Calculated properties

r²SCAN run on BeCdSi2P4 (Ama2) finished: D(E) averaged from about 0.4 eV below to about 0.4 eV above EF = 0.110 states/eV per atom
HSE06 run on tetragonal InBi (P4/nmm, No. 129), bismuth-site silicon, with 25% silicon finished: D(E) averaged from about 0.4 eV below to about 0.4 eV above EF = 0.323 states/eV per atom
GGA-PBEsol run on monoclinic Y6AsBi5 (C2/m, No. 12) finished: D(E) averaged from about 0.4 eV below to about 0.4 eV above EF = 0.185 states/eV per atom
HISS run on monoclinic Mo7Ag (C2/m, No. 12), silver-site zinc, on 1 of 4 sublattice sites finished: D(E) averaged from about 0.4 eV below to about 0.4 eV above EF = 0.432 states/eV per atom